First-principles data

formula & symmetry & theory & remark & result \\
\hline
BaAgAuSe2 & Cmme & HSE06 with spin–orbit coupling & - & undoped carriers of each sign (600 K) 2e+14 per cm³; undoped carriers of each sign (900 K) 2.4e+16 per cm³ \\
ZnCu2SiSe3S & Cm & HSE06 with spin–orbit coupling & - & undoped carriers of each sign (900 K) 5.8e+14 per cm³ \\
SnCdCuAgSe4 & I-4 & r2SCAN with spin–orbit coupling & The undoped crystal's own electrons and holes change the coefficient by 10 μV/K or more up to 10¹⁹ per cm³ at 300 K, up to 10²⁰ at 600 K and up to 10²⁰ at 900 K, and the second set's often at heavier doping and lower temperature too. Those values, of which some even have their sign reversed, hang on the gap, and on giving electrons and holes the same relaxation time. r2SCAN usually makes a gap too narrow. HSE06 gives these bands a gap of 0.56 eV & undoped carriers of each sign (300 K) 8.7e+17 per cm³; undoped carriers of each sign (600 K) 4.8e+18 per cm³; undoped carriers of each sign (900 K) 1.5e+19 per cm³ \\
CuSrSeF & P4/nmm & r2SCAN with spin–orbit coupling & - & undoped carriers of each sign (900 K) 1.8e+15 per cm³ \\
AuScGe & P63mc & HSE06 with spin–orbit coupling & - & undoped carriers of each sign (300 K) 1.6e+20 per cm³; undoped carriers of each sign (600 K) 2.1e+20 per cm³; undoped carriers of each sign (900 K) 2.8e+20 per cm³ \\
Ni7Ca3B2 & R-3m & r2SCAN with spin–orbit coupling & The undoped crystal's own electrons and holes change the coefficient by 10 μV/K or more up to 10²¹ per cm³ at 300 K, up to 10²¹ at 600 K and up to 10²¹ at 900 K, and the second set's often at heavier doping and lower temperature too. Those values, of which some even have their sign reversed, hang on the overlap, and on giving electrons and holes the same relaxation time. r2SCAN can close a real gap. HSE06 gives these bands no gap & undoped carriers of each sign (300 K) 6.4e+20 per cm³; undoped carriers of each sign (600 K) 8.4e+20 per cm³; undoped carriers of each sign (900 K) 1.2e+21 per cm³ \\
NbBaO3 & P63/mmc & HSE06 with spin–orbit coupling & - & undoped carriers of each sign (600 K) 4.1e+16 per cm³; undoped carriers of each sign (900 K) 1.2e+18 per cm³ \\
L12 PbPt3 & - & r2SCAN with spin–orbit coupling & The undoped crystal's own electrons and holes change the coefficient by 10 μV/K or more up to 10²¹ per cm³ at 300 K, up to 10²¹ at 600 K and up to 10²¹ at 900 K, and the second set's often at heavier doping and lower temperature too. Those values hang on the overlap, and on giving electrons and holes the same relaxation time. HSE06 gives these bands no gap & undoped carriers of each sign (300 K) 7.8e+20 per cm³; undoped carriers of each sign (600 K) 9.1e+20 per cm³; undoped carriers of each sign (900 K) 1.1e+21 per cm³ \\
Al4CdAs4S & R3m & r2SCAN with spin–orbit coupling & - & undoped carriers of each sign (900 K) 6.8e+14 per cm³ \\
Ir4Si5 & P21/m & r2SCAN with spin–orbit coupling & The undoped crystal's own electrons and holes change the coefficient by 10 μV/K or more up to 10²¹ per cm³ at 300 K, up to 10²¹ at 600 K and up to 10²¹ at 900 K, and the second set's often at heavier doping and lower temperature too. Those values, of which some even have their sign reversed, hang on the overlap, and on giving electrons and holes the same relaxation time. HSE06 gives these bands no gap & undoped carriers of each sign (300 K) 5.3e+21 per cm³; undoped carriers of each sign (600 K) 5.3e+21 per cm³; undoped carriers of each sign (900 K) 5.3e+21 per cm³ \\
AgIn5Te8 & P-42m & HSE06 with spin–orbit coupling & - & undoped carriers of each sign (600 K) 2.1e+15 per cm³; undoped carriers of each sign (900 K) 1.2e+17 per cm³ \\
AuLaBaTeSe2 & Cmcm & HSE06 with spin–orbit coupling & - & undoped carriers of each sign (900 K) 3.6e+15 per cm³ \\
YAg2SbS4 & P2/m & r2SCAN with spin–orbit coupling & The undoped crystal's own electrons and holes change the coefficient by 10 μV/K or more up to 10¹⁸ per cm³ at 600 K and up to 10¹⁹ at 900 K, and the second set's often at heavier doping and lower temperature too. Those values hang on the gap, and on giving electrons and holes the same relaxation time. r2SCAN usually makes a gap too narrow. HSE06 gives these bands a gap of 0.79 eV & undoped carriers of each sign (300 K) 7.1e+14 per cm³; undoped carriers of each sign (600 K) 2.6e+17 per cm³; undoped carriers of each sign (900 K) 3e+18 per cm³ \\
Ca5P3F & P63/mcm & r2SCAN with spin–orbit coupling & - & undoped carriers of each sign (600 K) 3.9e+15 per cm³; undoped carriers of each sign (900 K) 1.9e+17 per cm³ \\
CaBe2As2 & P-3m1 & HSE06 with spin–orbit coupling & - & undoped carriers of each sign (600 K) 8.9e+14 per cm³; undoped carriers of each sign (900 K) 7e+16 per cm³ \\
Mg2Ba3Sb4 & C2/m & HSE06 with spin–orbit coupling & - & undoped carriers of each sign (300 K) 2.6e+19 per cm³; undoped carriers of each sign (600 K) 5.1e+19 per cm³; undoped carriers of each sign (900 K) 8.1e+19 per cm³ \\